Computed values

| Compound | Space group | System | Method | Result |
|---|---|---|---|---|
| boron monoselenide (BSe) | #164 | two-dimensional (2D) nanosheet, 2L | HSE06+D3 | mean distance to the nearest neighbour 1.882 Å |
| lithium azide (LiN3) | #166 | (11-20) facet, 9.7 Å thick film | DFT (r2SCAN) | mean distance to the nearest neighbour 1.409 Å; distance between the film's outermost nuclei 8.184 Å; shortest distance between two atoms 1.176 Å |
| (11-20) ordered LiBa0.5Sr0.5Bi surface | #164 | 7.4 Å thick film | hybrid DFT (HSE06) | mean distance to the nearest neighbour 3.009 Å; distance between the film's outermost nuclei 5.817 Å; shortest distance between two atoms 2.755 Å |
| (001) inverse perovskite Ba3GeO surface | #62 | 3.7 Å thick film | hybrid DFT (HSE06) | mean distance to the nearest neighbour 2.712 Å; distance between the film's outermost nuclei 2.226 Å; shortest distance between two atoms 2.506 Å |
| Y4PdCu2Zn | - | (11-20) film, about 7 Å thick ({110} on the underlying cubic axes), with Au for the outermost Cu | DFT-PBEsol | mean distance to the nearest neighbour 2.906 Å; height between the outermost atoms 5.037 Å; distance from a replaced site to the nearest atom of the rest of the film 2.857 Å |
| (10-10) AlAg5 surface | #164 | 10.0 Å thick film | DFT (r2SCAN) | mean distance to the nearest neighbour 2.767 Å; distance between the film's outermost nuclei 9.059 Å; shortest distance between two atoms 2.666 Å |
| (11-20) PbScIO6 surface | #149 | 8.1 Å thick film | DFT (r2SCAN) | mean distance to the nearest neighbour 1.911 Å; distance between the film's outermost nuclei 7.827 Å; shortest distance between two atoms 1.765 Å |
| CuK2O2 | - | (110)-oriented film, slab thickness of about 11 Å, indexed in the ordered cell, Cu atoms nearest the surface replaced with Hg | DFT-PBEsol | mean distance to the nearest neighbour 2.112 Å; height between the outermost atoms 8.297 Å; distance from a replaced site to the nearest atom of the rest of the film 1.938 Å |
| Cd3O2Cl2 | P21/c | (010) surface, 10.1 Å film | hybrid DFT (HSE06) | mean distance to the nearest neighbour 2.260 Å; distance between the film's outermost nuclei 9.333 Å; shortest distance between two atoms 2.072 Å |
| (001) RhTi2Si2 surface | #12 | 7.9 Å thick film | DFT (r2SCAN) | mean distance to the nearest neighbour 2.454 Å; distance between the film's outermost nuclei 6.362 Å; shortest distance between two atoms 2.268 Å |
| (010) InSc2Y3N6 surface | #65 | 14.2 Å thick film | hybrid DFT (HSE06) | mean distance to the nearest neighbour 2.269 Å; distance between the film's outermost nuclei 11.96 Å; shortest distance between two atoms 2.162 Å |
| (10-10) Zr2Hf surface | #191 | 12.9 Å thick film | DFT (r2SCAN) | mean distance to the nearest neighbour 2.934 Å; distance between the film's outermost nuclei 11.47 Å; shortest distance between two atoms 2.837 Å |
| (0001) InCa3N3 surface | #176 | 7.5 Å thick film | hybrid DFT (HSE06) | mean distance to the nearest neighbour 2.239 Å; distance between the film's outermost nuclei 5.672 Å; shortest distance between two atoms 2.101 Å |
| (10-10) Al5ScN6 surface | #157 | 14.3 Å thick film | hybrid DFT (HSE06) | mean distance to the nearest neighbour 1.867 Å; distance between the film's outermost nuclei 13.01 Å; shortest distance between two atoms 1.772 Å |
| (10-10) Al3AuY3Ge2 surface | #189 | 18.1 Å thick film | DFT (r2SCAN) | mean distance to the nearest neighbour 2.766 Å; distance between the film's outermost nuclei 17.05 Å; shortest distance between two atoms 2.639 Å |
| (10-10) Sn3CdSe4 surface | #166 | 6.0 Å thick film | DFT (r2SCAN) | mean distance to the nearest neighbour 2.672 Å; distance between the film's outermost nuclei 5.602 Å; shortest distance between two atoms 2.547 Å |
| Y2Pt6Al | - | (001) film, about 12 Å thick (on the ordered crystal's own axes), with Pd for the outermost Pt | DFT-PBEsol | mean distance to the nearest neighbour 2.555 Å; height between the outermost atoms 9.626 Å; distance from a replaced site to the nearest atom of the rest of the film 2.433 Å |
| (010) Ba4TeI4 surface | #12 | 9.7 Å thick film | DFT-PBEsol | mean distance to the nearest neighbour 3.336 Å; distance between the film's outermost nuclei 7.765 Å; shortest distance between two atoms 3.274 Å |
| (100) ordered In0.5Al0.5N surface | #33 | 8.6 Å thick film | hybrid DFT (HSE06) | mean distance to the nearest neighbour 1.887 Å; distance between the film's outermost nuclei 6.796 Å; shortest distance between two atoms 1.755 Å |
| (100) RhMnSrGe2 surface | #119 | 8.2 Å thick film | DFT-PBEsol | mean distance to the nearest neighbour 2.563 Å; distance between the film's outermost nuclei 6.501 Å; shortest distance between two atoms 2.403 Å |
| AuCu4 | I4/m | (110) surface, 4.1 Å film | DFT (r2SCAN) | mean distance to the nearest neighbour 2.488 Å; distance between the film's outermost nuclei 2.989 Å; shortest distance between two atoms 2.471 Å |
| (100) CoRhP surface | #129 | 8.8 Å thick film | DFT (r2SCAN) | mean distance to the nearest neighbour 2.211 Å; distance between the film's outermost nuclei 7.010 Å; shortest distance between two atoms 2.165 Å |
| (010) RbCl2F surface | #8 | 6.9 Å thick film | DFT (r2SCAN) | mean distance to the nearest neighbour 2.219 Å; distance between the film's outermost nuclei 5.162 Å; shortest distance between two atoms 2.009 Å |
| (11-20) InTi4MgN2 surface | #187 | 6.1 Å thick film | DFT (r2SCAN) | mean distance to the nearest neighbour 2.220 Å; distance between the film's outermost nuclei 4.707 Å; shortest distance between two atoms 1.921 Å |